First-principles data

HISS predicts that an O-vacancy defect near the Hf₀.₅Zr₀.₅O₂(100) (orthorhombic)/Al₂O₃ (amorphous) interface (5.9 Å from interface 1 on the o-Hf₀.₅Zr₀.₅O₂ side, site with 1 Hf and 2 Zr neighbours) (remark: one site in one model; a metastable level in HSE06; the defect moves or rebonds away from this site; the same calculation in HSE06 missed its lab check) has an ε(+2/+1) − E_VBM (orthorhombic Hf₀.₅Zr₀.₅O₂) of 5.49 eV.